[HSE06] CuAuSe2 (C2/m): calculated fundamental gap including spin–orbit effects = 0.00 eV
[r2SCAN] Pd4 Sn2 Sr1 (I4/mcm): N(EF) including spin-orbit coupling = 0.38 per eV per atom
[r2SCAN] La2 N1 Se1 (R-3m): absolute value of eQV_zz/h at the nitrogen nucleus = 0.144 MHz, highest NQR transition frequency for N = 0.108 MHz, Se-site Vzz = 2.79 ×10²¹ V/m², selenium electric field gradient (EFG) asymmetry parameter = 0.00
[r2SCAN] Ca1 Rh2 Y2 (P4/mbm): real part ε1 of the complex permittivity for 633 nm light = -0.17, imaginary part of the dielectric constant at a wavelength of 633 nm = 18
[r2SCAN+rVV10] Tl3Ce2CrSe6 (C2/m): net magnetic moment μ = 0.42 μB per atom
[r2SCAN+SOC] C8H12CdN6O4S2 (P2_1/c): valence-band spin splitting = 0.00 meV, spin-splitting coefficient αVB = 0.00 eV Å, energy separation of the spin-split conduction bands = 0.00 meV, conduction-band spin-splitting constant α = 0.00 eV Å
[r2SCAN] double perovskite Sr2TmSbO6: bulk modulus K = 152 GPa
[r2SCAN] Hf3 Ir1 Si3 (C2/m): shortest Ir–Si distance = 2.35 Å, first-neighbor distance r(Si–Si) = 2.35 Å, shortest Hf–Si distance = 2.69 Å
[r2SCAN] Nb6 Rh1 W1 (I4/mmm): CIE L* = 84, a* value = 1, b* value = 4, CIELAB chroma = 4
[r2SCAN] BaScMgPt2 (I-4m2): R(450 nm) = 41 %, R(550 nm) = 42 %, R(633 nm) = 54 %, R(650 nm) = 54 %
[r2SCAN+rVV10] In1 Te6 Y3 (Cmc2_1): Y 4d PDOS per atom integrated over occupied states = 1.8, In 5s PDOS per atom integrated over occupied states = 1.1, mean energy of the filled indium 5s states measured from the valence band edge = -6.17 eV, In 5p PDOS per atom integrated over occupied states = 1.7, Te 5s PDOS per atom integrated over occupied states = 1.7, mean energy of the filled tellurium 5s states measured from the valence band edge = -10.71 eV
[r2SCAN] Al1 Cu3 Sc2 (P6_3/mmc): C_abs/V of a small sphere in water (400–700 nm) = 24 μm²/μm³, C_abs/V of a small sphere in water (700–1350 nm) = 5.1 μm²/μm³
[r2SCAN] Hf1 Ir2 La1 Nb1 (I-4m2): C_abs/V of a small sphere in water (400–700 nm) = 14 μm²/μm³, C_abs/V of a small sphere in water (700–1350 nm) = 5.8 μm²/μm³
[r2SCAN] TaO(AsO4) (P4/n): formation energy = -2.21 eV atom⁻¹
[r2SCAN shifted to the HSE06 gap] F11 Na1 Zn1 Zr2 (C2/m): RI at 589 nm (along c) = 1.46, index of refraction along b at a wavelength of 589 nm = 1.48, refractive index at 589 nm normal to the bc plane = 1.49
[r2SCAN shifted to the HSE06 gap] K2SnO3 (Pnma): RI (long-wavelength limit) = 1.71, ion-clamped dielectric constant = 2.94, index of refraction at 589 nm = 1.75, optical birefringence (λ → ∞) = 0.034, Δn at 589 nm = 0.039, Abbe value = 31
[r2SCAN] Mn4 Rh1 Ta5 (P4/mmm): mean Bader effective charge QB of Ta = 0.81 e, mean Bader effective charge QB of Mn = -0.72 e, mean Bader effective charge QB of Rh = -1.18 e
[r2SCAN] Th2Ni7 (R-3m): density of electronic states at εF = 0.75 per eV per atom
[r2SCAN] Wadsley–Roth Nb9O21(PO4) (I-4): mean Bader basin volume V_Bader of Nb = 9.3 Å3, mean Bader basin volume V_Bader of P = 2.7 Å3, mean Bader basin volume V_Bader of O = 14.9 Å3
[r2SCAN+rVV10] Ga2GeTe4 (I-42m): absolute value of eQV_zz/h at the germanium nucleus = 8.26 MHz, highest NQR transition frequency for Ge = 1.38 MHz, Te-site Vzz = -27.7 ×10²¹ V/m², tellurium electric field gradient (EFG) asymmetry parameter = 0.51
[r2SCAN+rVV10] Ba3Ga2Sb4 (C2/m): barium 5d density of states at the Fermi energy per eV per barium atom = 0.075, gallium 4s density of states at the Fermi energy per eV per gallium atom = 0.089, gallium 4p density of states at the Fermi energy per eV per gallium atom = 0.074, antimony 5s density of states at the Fermi energy per eV per antimony atom = 0.014, antimony 5p density of states at the Fermi energy per eV per antimony atom = 0.17
[r2SCAN+U] Cr2 Ga1 O6 Sc1 (R3): Pugh ratio (K/G) = 2.09, vl = 8.40 km s⁻¹, transverse sound velocity = 4.54 km s⁻¹, average sound velocity = 5.06 km s⁻¹, Debye temp. = 696 K, minimal lattice thermal conductivity (k_min) = 2.1 W/(m·K)
[r2SCAN] Co1 Se2 Te1 (C2/m): C_abs/V of a small sphere in water (400–700 nm) = 19 μm²/μm³, C_abs/V of a small sphere in water (700–1350 nm) = 6.0 μm²/μm³
[r2SCAN] C2 Nb1 Ta1 (P4/mmm): C11 = 609 GPa, C12 = 233 GPa, C13 = 133 GPa, C33 = 723 GPa, C44 = 188 GPa, C66 = 290 GPa
[r2SCAN] B2 Ba1 Ca1 Pt8 (P6/mmm): density of electronic states at εF = 0.43 per eV per atom
[r2SCAN] C4 Nb1 Ti3 (Cmmm): Nb-site Vzz = 0.77 ×10²¹ V/m², niobium electric field gradient (EFG) asymmetry parameter = 0.15, absolute value of eQV_zz/h at the niobium nucleus = 5.94 MHz, highest NQR transition frequency for Nb = 0.988 MHz
[r2SCAN] La1 Pd1 Pt4 (P-6m2): C11 = 278 GPa, C12 = 143 GPa, C13 = 125 GPa, C33 = 326 GPa, C44 = 69.6 GPa
[r2SCAN+rVV10] Ir1 Ni2 Te6 (P-31m): Te 5p PDOS per atom integrated over occupied states = 4.1, normalized first moment of the occupied Te 5p projected density of states about EF = -3.57 eV
[r2SCAN+rVV10 shifted to the HSE06 gap] Br1 H1 Pb1 S1 (C2/m): n at 589 nm along the indicatrix axis 26° from the crystallographic c axis = 2.49, refractive index for 589 nm light polarised at an angle of 53° to the a-axis = 2.51, index of refraction along b at a wavelength of 589 nm = 2.57
[r2SCAN] Y4InN2S (P-6m2): shortest Y–N distance = 2.43 Å, shortest Y–S distance = 2.79 Å, shortest Y–In distance = 3.28 Å
[r2SCAN] Pd1 Sc1 Zn1 (Cmcm): mean Bader basin volume V_Bader of Sc = 11.4 Å3, mean Bader basin volume V_Bader of Pd = 23.8 Å3, mean Bader basin volume V_Bader of Zn = 16.0 Å3
[r2SCAN shifted to the HSE06 gap] SnSbO4 (Cmmm): index of refraction for a-polarized light (589 nm) = 2.50, index of refraction along b at a wavelength of 589 nm = 3.69, RI at 589 nm (along c) = 4.13